Task: estimate the HSE06 on r2SCAN geometries result for an O atom (bonded to 3 Ga; 3.80 Å from the defect) at an O vacancy holding one H (charge +1; as H on metal; the missing O was bonded to 2 In and 1 Ga; nearest metals In at 2.0 Å, Ga at 2.0 Å, In at 2.1 Å, Ga at 3.0 Å and In at 3.5 Å) in amorphous InGaZnO4 of low density (5.24 g/cm³) (remark: such values missed their lab check; a learned potential made the glass).
Answer: quadrupole coupling C_Q of ¹⁷O 5.03 MHz